{"formula": "surface reaction CCHCH2CHC* + O* ⟶ CCHCHCHC* + OH* on the Pt(111) slab", "xc": "optB88-vdW//rev-vdW-DF2", "remark": "the same calculation in rev-vdW-DF2 missed its lab check", "energy barrier measured from the isolated adsorbed reactants [eV]": 1.44}
{"formula": "first transition state in the aqueous cleavage of the Ti-O bond of Ti(OSiH3)2(OH)-OSiH3 (a cluster model of a silicate of Ti) by HF", "case": "3 further explicit waters, etchant at 1 mol/L, a path on which the metal first binds the new group; at this point: Ti-F forms and H transfer", "xc": "B3LYP-D4/C-PCM", "Ti(central)–O(leaving) bond length [angstrom]": 1.816, "magnitude of the imaginary wavenumber [cm⁻¹]": 78, "forming Ti–F bond distance [angstrom]": 2.596, "angle between the incoming and leaving groups at the reaction center [deg]": 76}